First-principles data

Within r2SCAN, MgHfCu4 in F-43m is found to have an electronic density of states near the Fermi level (within about 0.2 eV) of 0.320 states/eV per atom.

HfMo5 in P4/mmm was studied in BEEF-vdW, where its electronic density of states near the Fermi level (within about 0.2 eV) equals 0.556 states/eV per atom.

TiMo2Mn in F-43m was studied in MS2, where its electronic density of states near the Fermi level (within about 0.2 eV) equals 0.854 states/eV per atom and its Fermi velocity averaged over the Fermi surface equals 3.701 10⁵ m/s.

Within PBEsol, Hf4LiCu in Cmmm is found to have an electronic density of states near the Fermi level (within about 0.2 eV) of 0.551 states/eV per atom, a Hill shear modulus of 54.89 GPa, a Young's modulus (Voigt–Reuss–Hill average) of 139.6 GPa, a polycrystalline Poisson's ratio ν (Hill average) of 0.272, a longitudinal sound velocity v_l (polycrystalline) of 3.862 km/s and an isotropic aggregate V_S of 2.162 km/s.

ZrPtPdIn in F-43m was studied in r2SCAN, where its electronic density of states near the Fermi level (within about 0.2 eV) equals 0.589 states/eV per atom, its Fermi velocity averaged over the Fermi surface equals 4.780 10⁵ m/s, its direction-averaged Drude plasma frequency equals 4.589 eV and its product of resistivity and electron mean free path, averaged over directions equals 12.11 10⁻¹⁶ Ω m².

Within PBEsol, NbPtAl2 in P4/mmm (under uniaxial strain of +0.75% in the [001] direction) is found to have an electronic density of states near the Fermi level (within about 0.2 eV) of 0.456 states/eV per atom, a Fermi velocity averaged over the Fermi surface of 4.288 10⁵ m/s, an energy relative to the unstrained structure of 0.168 meV per atom and a σ (uniaxial, tension positive) of 0.199 GPa.

Cu2HgSnSTe2Se in Cm was studied in r2SCAN+rVV10, where its electronic density of states near the Fermi level (within about 0.2 eV) equals 0.076 states/eV per atom.

Within rVV10, ZrV2S4Se2 in P-3m1 is found to have an electronic density of states near the Fermi level (within about 0.2 eV) of 0.427 states/eV per atom, a spin polarization ratio near the Fermi energy of 80.64 % and a largest atomic spin magnetic moment of 1.115 μ_B.

Within LDA, MgY3C in Pm-3m is found to have an electronic density of states near the Fermi level (within about 0.2 eV) of 1.410 states/eV per atom.

NbTa2VC2 in Pm was studied in r2SCAN, where its electronic density of states near the Fermi level (within about 0.2 eV) equals 0.315 states/eV per atom, its direction-averaged Drude plasma frequency equals 3.111 eV and its product of resistivity and electron mean free path, averaged over directions equals 23.14 10⁻¹⁶ Ω m².

NiAl2 in Fm-3m was studied in HSE06, where its electronic density of states near the Fermi level (within about 0.2 eV) equals 0.342 states/eV per atom and its Fermi velocity averaged over the Fermi surface equals 11.43 10⁵ m/s.

Within PBEsol, SrAg5 in P6/mmm (+3% biaxial strain in the (11-20) plane, other dimensions held) is found to have an electronic density of states near the Fermi level (within about 0.2 eV) of 0.401 states/eV per atom, an energy relative to the unstrained structure of 18.68 meV per atom and a ⟨σ_∥⟩ (tension positive) of 4.484 GPa.